Computed values

When an O atom (bonded to 1 In, 1 Ga and 2 Zn; 2.65 Å from the defect) at an O vacancy (charge 0; the missing O was bonded to 1 Ga and 2 Zn; nearest metals Ga at 1.5 Å, Zn at 1.7 Å, Zn at 1.9 Å, Ga at 2.7 Å and Ga at 2.7 Å) in amorphous InGaZnO4 (cooled at 270 K/ps) is calculated with r²SCAN (remark: not checked against measurements; a learned potential made the glass; includes a lasting rearrangement of the glass; with the core hole its sign may differ), the initial-state ΔBE(O 1s) vs. the O mean in the defect-free film is 0.42 eV and the defect-induced initial-state shift in the O 1s binding energy of the same atom is -0.04 eV.